DFT results

Compound  System  Functional  r(Sn–O_leaving) [Å]  abs(ν_imag) [cm^-1]
second transition state for breaking the Sn-O bond between SnF3 and OSi(OH)3 with HF in water, in a cluster model of tin silicate  3 further explicit waters, etchant at 1 mol/L, a path on which the metal first binds the new group; at this point: H transfer  B3LYP-D4/C-PCM  2.120  300